Calculated properties

r²SCAN+rVV10 run on Cs6Fe2O5 (Cm) finished: computed energy band gap = 1.99 eV
r2SCAN meta-GGA run on ScNiAs (F-43m, cubic) finished: E_form = -1.08 eV atom⁻¹
DD-r²SCANH with spin-orbit coupling run on tetragonal SrZrO3 (I4/mcm) finished: computed energy band gap = 6.22 eV
r²SCAN+rVV10 run on KYTi2Te6 (P-31m, trigonal) finished: net magnetization = 0.00 Bohr magnetons per atom
HSE06 hybrid DFT run on NaLi4F5 (R-3m, rhombohedral) finished: volume per atom = 8.9 A^3/atom
r²SCAN+U run on TlCoF4 (P4/mmm, tetragonal) finished: net magnetization = 0.00 Bohr magnetons per atom
r2SCAN meta-GGA run on CoBe5 (P-3m1) finished: net magnetization = 0.15 Bohr magnetons per atom
G₀W₀@r²SCAN, before the exciton run on potassium hexachlorohafnate(IV) (R-3, rhombohedral) finished: computed G0W0 band gap without excitonic effects = 7.41 eV
r2SCAN meta-GGA run on Gd2LuPt2 (C2/m, monoclinic) (remark: the magnetic order is undecided) finished: net magnetization = 0.00 Bohr magnetons per atom
GGA-PBE run on Mo5PtB2 (I4/mcm, tetragonal) finished: volume per atom = 13.3 A^3/atom
r²SCAN+rVV10 run on CsMn2AsPo (C2/m, monoclinic) finished: theoretical density = 5.91 g cm⁻³, E_hull (compound itself excluded from the hull) = -3 meV atom⁻¹, cohesive energy = 3.32 eV atom⁻¹
r2SCAN meta-GGA run on L12 VCo3 finished: net magnetization = 0.46 Bohr magnetons per atom